Calculated properties

Within r2SCAN meta-GGA, trigonal AuBiAs in P3m1 is found to have a CIE L* of 94, a CIELAB a* of 0.00, a yellowness (b*) of 1 and a CIE 1976 a,b chroma of 1.